Computed values

* H16As3PF4 in Cm: DFT (LDA) (remark: doubtful: it includes the strain energy of another functional's geometry) energy of mixing from H4PF and H4AsF in the P63mc structure 0.315 meV/atom
* rhombohedral Al2CuAg in R3m: DFT-PBE density of states within about 0.2 eV of the Fermi level 0.296 states/eV per atom, shear modulus (Hill average) 38.68 GPa, Young's modulus (Hill average) 102.3 GPa, elastic constant C11 137.0 GPa, elastic constant C12 73.19 GPa, elastic constant C13 65.72 GPa
* Pb2STe in C2/m, (010) surface, 4.4 Å film: DFT-PBE (remark: doubtful: it includes the strain energy of another functional's geometry) surface energy 0.13 J/m²
* (1 0 0)-oriented orthorhombic ordered PdGe0.5Si0.5 surface in Pmn21, 6.9 Å thin film: DFT-PBEsol (remark: doubtful: it includes the strain energy of another functional's geometry) surface energy 1.46 J/m²
* rock-salt AgCl in Fm-3m, neutral oxygen interstitial, 32-atom simulation cell: DFT-PBE largest shift of a host atom 0.717 Å
* YGe2NbO8 in I-4, In substituting for Ge (site 1 of 2), 1 in 4: DFT-PBEsol (remark: doubtful) net spin moment of the cell 1 μB
* monoclinic ordered In0.2Ga0.4Al0.4As in Cm: DFT-PBE hole mass (harmonic mean over directions) 0.102 m_e
* monoclinic ordered In0.4Ga0.2Al0.4P0.2As0.8 in Cm: DFT-PBE energy of formation -0.35 eV per atom
* (1 1 0)-oriented monoclinic Lu2Si2O7 surface in C2/m, 15.9 Å thin film: DFT-PBEsol mean distance to the nearest neighbour 1.739 Å, distance between the film's outermost nuclei 14.87 Å, shortest distance between two atoms 1.627 Å
* tetragonal Sn2Au4K in I4/mcm: DFT-PBE calculated band gap 0.00 eV
* Co2Si-type Ni2Ge: DFT-r2SCAN density of states within about 0.4 eV of the Fermi level 0.464 states/eV per atom
* melonite (NiTe2), neutral nickel on the tellurium site, Ni-rich limit, 27-atom supercell: PW91 (remark: doubtful: it includes the strain energy of another functional's geometry) defect formation energy 1.73 eV
* HfZrSi2O8 in I-4m2, N substituting for O (site 1 of 2), 12.5% N: DFT-PBEsol net spin moment of the cell 1 μB, largest spin moment on one atom 0.277 μB
* (1 1 0)-oriented tetragonal Ni2CoFe surface in P4mm, 5.2 Å thin film: DFT-PBEsol calculated band gap 0.00 eV
* (11-20)-oriented trigonal Pb3SSeTe surface in P3m1, 6.6 Å thin film: DFT-PBEsol ionization potential 4.71 eV
* (0 1 0)-oriented orthorhombic Zr3CN2 surface in Immm, 6.9 Å thin film: DFT-PBE surface energy 1.44 J/m²